Simulation summary

## InPt2Y2 (P4/mbm)
SevenNet-l3i5 (machine-learned potential) results
remark: without LO-TO splitting
highest Γ-point phonon frequency: 176 cm^-1